First-principles data

- K4H3F [I4/mmm], at 3 GPa: WC mean atomic volume 18.2 Å³/atom